Simulation summary

In the lab, unstrained WS2 (P63/mmc) shows a smallest direct gap of 2.0 eV (300 K, A exciton transition energy, exciton binding not added). We ran rev-vdW-DF2 on 2H-WS2 (space group No. 194) (sheared by +2.4% between the [11-20] and [1-100] axes) and found that its calculated min. direct gap is 1.880 eV.
We ran PET-OMat-S (machine-learned potential) on monoclinic ZnV2Se4 (space group No. 12) and found that its V/N is 18.9 Å^3/atom.
We ran r2SCAN+rVV10 on monoclinic Re2S2SeTe (space group No. 6) and found that its mass density is 8.662 g/cc, its mean nearest-neighbour (NN) spacing is 2.449 Å, its lattice parameter a is 5.976 Å, its b lattice parameter is 3.158 Å, its cell length c is 6.760 Å and its β (conventional cell) is 104.9 °.
When orthorhombic Na3PSe4 (space group No. 31) is calculated with PET-MAD-S 1.6 (machine-learned potential), the lowest zone-centre optic mode frequency (negative when imaginary) is 15.51 cm-1.